When a (001)-oriented surface of rocksalt ScN in Fm-3m (t_film = 20.3 Å) is calculated with LAK (remark: doubtful: it includes the strain energy of another functional's geometry), the surface energy per unit area is 1.28 J/m^2.
When a (010)-oriented surface of TiZrGe2 in Amm2 (t_film = 3.9 Å) is calculated with DFT-PBE, the mean NN distance is 2.688 Å, the film thickness (nucleus to nucleus) is 2.259 Å and the minimum interatomic distance is 2.647 Å.
When a 2D form of BeCl2 in P-3m1 (2-layer) is calculated with HSE06@PBE, the calculated lowest direct band-gap energy E_dir is 7.690 eV.
We ran r²SCAN+rVV10 on a 2D form of ReMoS4 in C2/m (1L nanosheet) and found that its electron work function is 4.65 eV.
We ran DFT-PBE on Sb substituting for Si in Co3NiSi8 in Pm-3m (1 in 16) (remark: doubtful: it includes the strain energy of another functional's geometry) and found that its energy of substitution is 1.64 eV.
We ran DFT-PBEsol on the (001) surface of NbAl12 in Im-3 (11.4 Å film) and found that its surface energy per unit area is 1.19 J/m^2.
When MnGa in P213 is calculated with DFT-PBEsol, the E_form is -0.02 eV atom⁻¹.
When a (11-20)-oriented surface of CoRh in R-3m (t_film = 7.8 Å) is calculated with DFT-PBE, the magnetic moment per atom is 1.20 Bohr magnetons per atom.
We ran MACE-MPA-0 (machine-learned potential) on a neutral O vacancy in HfSiO4 in F-43m (24-atom cell, from the pure elements) and found that its formation energy is 5.75 eV.
We ran DFT-PBE on a neutral Ge-on-Te antisite (site 3 of 3) in Ge4STe3 in Pm (32-atom cell, from the pure elements) (remark: doubtful) and found that its formation energy is 1.59 eV.
When Ga substituting for Al (site 2 of 2) in D022 NbAl3 in I4/mmm (1 in 27) is calculated with DFT-PBE, the density of electronic states g(E) within roughly 0.4 eV on either side of the Fermi level is 0.153 states/eV per atom.
We ran DFT-PBEsol on Tl2ZnGeSe4 in I-42m (remark: doubtful: the gap is so narrow that the bands may be inverted) and found that its CBM effective mass is 0.35 m_0.